Calculated properties

With r2SCAN, we obtain for the (001) surface of CuHg2GaS4 (space group I-42m) an ionisation energy of 5.08 eV. Calculations on In5SnSb3Te (space group P1, No. 1) with r2SCAN+rVV10 yield a shear modulus μ of 20 GPa and a Young's modulus E of 52 GPa. Calculations on V3Te2 (space group I4/mmm, No. 139) with r2SCAN+rVV10 yield a highest magnetic moment on any atom of 1.40 μB, a magnetization of 0.10 T, a magnitude of the spin polarization at the Fermi level of 5 % and a FM stabilisation energy against the most favourable competing order of -21 meV per magnetic atom. Calculations on Co3In2Sn2 (space group Immm, No. 71) with r2SCAN yield a ΔHf of 0.12 eV atom⁻¹. Calculations on Ti3VSe6 (space group R-3, No. 148) with r2SCAN yield a mass density of 5.38 g cm⁻³, a decomposition energy ΔEd (compound minus competing phases) of 3 meV per atom, a cohesive energy (E_coh) of 4.69 eV atom⁻¹ and an electronic density of states at the Fermi level N(EF) of 0.47 per eV per atom. With r2SCAN+rVV10, we obtain for half-Heusler YNiBi a ΔHf of -0.76 eV atom⁻¹. With r2SCAN, we obtain for MgCdSi2P4 (space group I-4, No. 82) a mass density of 3.13 g cm⁻³, a decomposition energy ΔEd (compound minus competing phases) of -2 meV per atom and a cohesive energy (E_coh) of 3.62 eV atom⁻¹. With r2SCAN, we obtain for Fe2Ni5Al (space group P4/mmm, No. 123) a ΔHf of -0.24 eV atom⁻¹.